Computed values

- clean monoclinic HfO₂(001) surface, Cl atom (bonded to Ta, and to 2 Hf of the surface) of intact adsorbed TaCl5, coverage 0.95 per nm²: HSE06 ΔSCF on r2SCAN+rVV10 geometries (remark: not checked against measurements; the surface is metastable, as it has a lower form; at best metastable, as a reacted form is lower) Cl 2p3/2 chemical shift referenced to gas-phase TaCl₅, mean of 5 Cl bonded to Ta -0.86 eV
- wurtzite GaN [P63mc], K on Ga's site, charge +1, spin 3/2, about Cs symmetry, nucleus: K with 5 N at 2.36 to 3.20 Å, part of the defect, 2.36 Å from the atom with the most spin: DD-PBE0 on HSE06 geometries (remark: a state with opposed spins is lower; the ground state is unsure; the isotropic part lacks core polarization) A_iso(³⁹K) 14.3 MHz, b for ³⁹K (A∥ = a + 2b) -1.37 MHz
- F-decorated V_S near the interface between amorphous HfO₂ and monolayer MoS₂, 1.5 Å into the monolayer MoS2 from interface 1: HISS (remark: one site in one model; a nearby site is lower; a lower state of another sort isn't counted; a broken-symmetry spin state; not checked against measurements) E_b(F) at constant q = -1 (vs. free F atom, E_b > 0 means bound) 3.51 eV
- monoclinic (P21/c) HfO2 with Y on 6.25% of the cation sites and P on 6.25% of the cation sites, stress-free, one quasi-random Hf28Y2P2O64 cell: r2SCAN+rVV10 effective coordination number of Y 6.0, d_mean(Y), bond length 2.232 Å, effective coordination number of Hf 6.4, d_mean(Hf), bond length 2.117 Å, effective coordination number of P 4.0, d_mean(P), bond length 1.555 Å
- adsorbate-free buckled-dimer Si(100)-p(2×2) surface, one impact of a neutral 50 eV Xe atom, incident along the normal, aimed at a point 0.1 Å from the highest Si atom, on a line that passes 0.10 Å from Si at the top and 1.82 Å from Si 1.4 Å below the top, slab at 0 K, depths below the host's highest atom, negative above it: r2SCAN molecular dynamics (remark: the slab is thin for this impact; one trajectory, not a mean) instantaneous depth of the bombarding particle 42.3 fs into the trajectory -0.89 Å, instantaneous depth of the bombarding particle 54 fs into the trajectory -0.26 Å, instantaneous depth of the bombarding particle 111.3 fs into the trajectory 2.27 Å, instantaneous depth of the bombarding particle 228.4 fs into the trajectory 4.75 Å, instantaneous depth of the bombarding particle 354.4 fs into the trajectory 5.32 Å, instantaneous depth of the bombarding particle 522.4 fs into the trajectory 4.96 Å
- a-GaZnO (Ga:Zn = 1:5), O atom (of a hydroxyl; neighbours Zn at 2.01 Å (which has 4 O), Zn at 2.06 Å (4 O), Zn at 2.10 Å (4 O); H at 0.968 Å; 0.97 Å from the defect) at interstitial H (charge +1; as a hydroxyl; nearest metals Zn at 2.6 Å, Zn at 2.6 Å, Zn at 2.7 Å, Zn at 3.1 Å and Ga at 3.4 Å): HSE06 ΔSCF on r2SCAN geometries (remark: a learned potential made the glass; includes a lasting rearrangement of the glass; without the cell's charged background, about 0.2 eV higher per unit of positive charge) O 1s core-level binding energy shift relative to the O average in the defect-free film 1.64 eV
- fluorinated monoclinic ZrO2(-111), with 18.0 F per nm², reaction Zr(OH)4* → Zr vacancy + Zr(OH)4(g) at a top Zr atom (originally bonded to 6 F; already out on the surface, 6.4 Å from its lattice site), in a rebuilt form of the surface, 1.33 nm² cell: ωB97M-V//r2SCAN+rVV10 (remark: not checked against measurements; a state may be metastable; the surface has many rebuilt forms, and lower ones may exist; the surface is metastable, as it has a lower form) ΔE_des of the etch product 4.01 eV
- polar Pca2₁ phase of ZrO₂ with 6.25 cat.% Ca and 6.25 cat.% Mo, stress-free, one quasi-random Zr28Ca2Mo2O64 cell: GGA-PBEsol mean static relative permittivity at constant strain 29.5, clamped static relative permittivity along a (long axis) 24.2, b-axis static k value at fixed strain 32.0, ε_c at fixed strain (static, polar axis) 32.3